Calculated properties

HISS predicts that the (112̄0) surface plane of rhombohedral Ba₂NiCu (space group R3m, No. 160) (8.6 Å film) (remark: doubtful: it includes the strain energy of another functional's geometry) has an E_surf of 0.49 J/m^2.
PBEsol predicts that the (001) surface plane of orthorhombic YNiIn₂ (space group Cmcm, No. 63) (7.3 Å film) has an E_surf of 1.45 J/m^2.
PBEsol gives the (112̄0) surface plane of hexagonal Mg₄IrPdIn₂ (space group P6̄m2, No. 187) (4.6 Å film) an E_surf of 0.94 J/m^2.
EAM (force field) predicts that the (001) surface of AgCu (space group P21/m) (12.0 Å film) has an E_surf of 1.12 J/m^2.
PET-OMAD-S (machine-learned potential) gives the (110) surface of PtSbAs (space group P21/c) (8.8 Å film) an E_surf of 1.21 J/m^2.
r2SCAN+SOC gives the (001) surface plane of tetragonal TaCu (space group P4/nmm, No. 129) (15.1 Å film) (remark: doubtful: it includes the strain energy of another functional's geometry) an E_surf of 3.38 J/m^2.
HSE06 predicts that the (110) surface plane of monoclinic Hf₂Zr₂VN₅ (space group C2/m, No. 12) (11.9 Å film) (remark: doubtful: it includes the strain energy of another functional's geometry) has an E_surf of 2.82 J/m^2.
PET-OMAD-S (machine-learned potential) gives the (100) surface of AgCuSb (space group I4/mmm) (4.2 Å film) an E_surf of 0.78 J/m^2.
PBEsol predicts that the (100) surface plane of orthorhombic HfSi₂C₃ (space group Imm2, No. 44) (9.6 Å film) has an E_surf of 2.05 J/m^2.
HSE06 gives the (101̄0) surface plane of hexagonal Y₃PtPd₂Sn₃ (space group P6̄2m, No. 189) (19.3 Å film) (remark: doubtful: it includes the strain energy of another functional's geometry) an E_surf of 1.34 J/m^2.
PBEsol predicts that the (100) surface of Pd6CuAs (space group I4/mmm) (8.1 Å film) has an E_surf of 1.56 J/m^2.
rMS-RPBEl predicts that the (112̄0) surface plane of rhombohedral ordered Sn₀.₄Ge₀.₆Se₀.₄Te₀.₆ (space group R3m, No. 160) (8.3 Å film) (remark: doubtful: it includes the strain energy of another functional's geometry) has an E_surf of 0.15 J/m^2.
HSE06 gives the (100) surface plane of orthorhombic ordered Mg₀.₄Cd₀.₆S₀.₆Se₀.₄ (space group Imm2, No. 44) (8.3 Å film) an E_surf of 0.43 J/m^2.
MACE-MPA-0 (machine-learned potential) predicts that the (112̄0) surface plane of rhombohedral ordered GeS₀.₅Te₀.₅ (space group R3m, No. 160) (8.0 Å film) has an E_surf of 0.13 J/m^2.
PBEsol gives the (110) surface plane of orthorhombic Cu₅P₂ (space group Ibam, No. 72) (10.2 Å film) an E_surf of 1.06 J/m^2.
r²SCAN gives the (001) surface plane of monoclinic ordered InAs₀.₆Sb₀.₄ (space group C2/m, No. 12) (13.1 Å film) (remark: doubtful: it includes the strain energy of another functional's geometry) an E_surf of 0.34 J/m^2.
PBEsol predicts that the (100) surface plane of orthorhombic ordered Ta₀.₇₅Nb₀.₂₅P (space group Imm2, No. 44) (8.2 Å film) has an E_surf of 2.78 J/m^2.
HSE06 gives the (010) surface plane of orthorhombic IrGa₂O₆ (space group Pnnm, No. 58) (10.3 Å film) (remark: doubtful: it includes the strain energy of another functional's geometry) an E_surf of 1.16 J/m^2.
r²SCAN gives the (100) surface plane of monoclinic Au₃Sn₄ (space group C2/m, No. 12) (7.5 Å film) an E_surf of 0.76 J/m^2.
LDA gives the (110) surface plane of orthorhombic PbSn₂S₂Se (space group Cmc2₁, No. 36) (17.0 Å film) (remark: doubtful: it includes the strain energy of another functional's geometry) an E_surf of 0.15 J/m^2.
SevenNet-l3i5 (machine-learned potential) gives the (001) surface of PtO2 (space group Pa-3) (7.4 Å film) an E_surf of 1.33 J/m^2.
r2SCAN+D3(BJ) gives the (110) surface plane of cubic Fr₃IrF₆ (space group Fm3̄m, No. 225) (6.8 Å film) (remark: doubtful: the cells may differ in a second way, such as a distortion that only some of them made, so their differences needn't come from the stated change) an E_surf of 0.26 J/m^2.
PBEsol gives the (112̄0) surface plane of rhombohedral Ta₃WC₃ (space group R3m, No. 160) (6.1 Å film) an E_surf of 3.55 J/m^2.
r2SCAN+SOC gives the (010) surface of Ga4AlP3Sb2 (space group Cm) (8.1 Å film) (remark: doubtful: it includes the strain energy of another functional's geometry) an E_surf of 0.68 J/m^2.
SOGGA gives the (100) surface plane of tetragonal ordered Mg₀.₄Hg₀.₂Zn₀.₄Se (space group I4̄m2, No. 119) (4.1 Å film) (remark: doubtful: it includes the strain energy of another functional's geometry) an E_surf of 0.33 J/m^2.
PBEsol gives the (11-20) surface of Mg3N2 (space group R-3c) (5.4 Å film) an E_surf of 1.59 J/m^2.
PBEsol gives the (100) surface plane of orthorhombic AgCuS (silver copper sulfide) (space group Pnma, No. 62) (4.0 Å film) an E_surf of 0.69 J/m^2.
PBEsol gives the (110) surface plane of zinc-blende aluminum arsenide (space group F4̄3m, No. 216) (10.0 Å film) an E_surf of 0.82 J/m^2.
PBEsol predicts that the (001) surface plane of tetragonal Np₂Se₅ (space group P4₂/nmc, No. 137) (15.5 Å film) has an E_surf of 0.50 J/m^2.
MACE-MPA-0 (machine-learned potential) gives the (100) surface plane of tetragonal MoFePtNi (space group I4̄m2, No. 119) (7.2 Å film) an E_surf of 2.36 J/m^2.
PET-OMat-S (machine-learned potential) gives the (110) surface plane of tetragonal Ti₃Co₅Al₂ (space group P4/mmm, No. 123) (6.2 Å film) an E_surf of 1.90 J/m^2.
optPBE-vdW predicts that the (010) surface plane of orthorhombic Al₂BAs₃ (space group Imm2, No. 44) (17.1 Å film) has an E_surf of 1.05 J/m^2.